Q: What does r2SCAN give for Zr4ZnAs in P4/mcc?
A: The average volume per atom is 19.9 Å^3/atom.